Computed values

When NbW₃Se₇Te (P3m1) is calculated with rVV10, the formation energy is -0.5 eV per atom.
We ran HSE06 on SnSiP₂ (I-42d) and found that its formation energy is 0.1 eV per atom.
We ran PBEsol on cadmium metasilicate (Ibam) and found that its formation energy is -2.1 eV per atom. In the lab, CdSiO3 (monoclinic, P21/c) shows a formation enthalpy of -1189 kJ/mol (298 K).
We ran MACE-MPA-0 (machine-learned potential) on V₆AlGa (Pm-3) and found that its formation energy is -0.2 eV per atom.
We ran r²SCAN on ScIrPtSn (I-4m2) and found that its formation energy is -0.8 eV per atom.
When Ti₂WNi (Fm-3m) is calculated with TM, the formation energy is -0.1 eV per atom.
When MgAuIn (F-43m) is calculated with LDA, the formation energy is -0.4 eV per atom.
When SrMg₂As₂O₈ (R-3) is calculated with r²SCAN, the formation energy is -2.3 eV per atom.